Calculated properties

H-terminated Ge(100)-(2×1) (one H per dimer atom), etch step (*Ge)2(*GeH)GeH + H(g) → (*Ge)2GeH2 + *GeH• (H• breaking the Ge-Ge dimer bond), 1.28 nm² supercell
functional: r2SCAN+rVV10
length of the newly formed Ge–H bond in the product: 1.54 Å